{"compound": "Cr adatom on a free-standing 1H-MoS2 monolayer with a single top-side S vacancy, biaxially stretched by 2%", "system": "where it lands from above, in a periodic sheet of 80 atoms", "method": "r2SCAN+rVV10", "highest filled level relative to the vacuum (on the atom's side) [eV]": -5.55, "lowest empty level relative to the vacuum (on the atom's side) [eV]": -4.93}
{"compound": "one cadmium atom on an unsupported 1H-WS2 monolayer with two neighbouring columns of sulfur removed", "system": "where it lands, in a periodic sheet of 77 atoms", "method": "r2SCAN+rVV10", "highest filled level relative to the vacuum (on the atom's side) [eV]": -5.20, "lowest empty level relative to the vacuum (on the atom's side) [eV]": -4.57}
{"compound": "one Sc atom on free-standing monolayer 1H-MoSe2 with two neighbouring empty Se columns", "system": "where it lands, in a periodic sheet of 77 atoms", "method": "HSE06+rVV10 on r2SCAN+rVV10 geometries", "highest filled level relative to the vacuum (on the atom's side) [eV]": -5.00, "lowest empty level relative to the vacuum (on the atom's side) [eV]": -4.34}
{"compound": "one Cs atom on substrate-free monolayer 1H-WS2 with an isolated O_S point defect in the top S sublayer", "system": "where it lands from above, in a periodic sheet of 81 atoms", "method": "HSE06+rVV10 on r2SCAN+rVV10 geometries", "remark": "the spin state depends on the k-mesh", "highest filled level relative to the vacuum (on the atom's side) [eV]": -3.20, "lowest empty level relative to the vacuum (on the atom's side) [eV]": -2.96}
{"compound": "Nb/1H-MoTe2 free-standing monolayer with one Te2 double vacancy, both Te atoms of a column removed (one Nb atom)", "system": "where it lands, in a periodic sheet of 61 atoms", "method": "HSE06+rVV10 on r2SCAN+rVV10 geometries", "highest filled level relative to the vacuum (on the atom's side) [eV]": -4.97, "lowest empty level relative to the vacuum (on the atom's side) [eV]": -3.87}
{"compound": "isolated V atom on free-standing monolayer 1H-MoS2 with one Nb-for-Mo substitution", "system": "where it lands, in a periodic sheet of 81 atoms", "method": "HSE06+rVV10 on r2SCAN+rVV10 geometries", "highest filled level relative to the vacuum (on the atom's side) [eV]": -4.79, "lowest empty level relative to the vacuum (on the atom's side) [eV]": -3.79}
{"compound": "Cd/1H-MoTe2 free-standing monolayer with one Te2 double vacancy, both Te atoms of a column removed (one Cd atom)", "system": "where it lands, in a periodic sheet of 61 atoms", "method": "r2SCAN+rVV10", "highest filled level relative to the vacuum (on the atom's side) [eV]": -4.74, "lowest empty level relative to the vacuum (on the atom's side) [eV]": -4.09}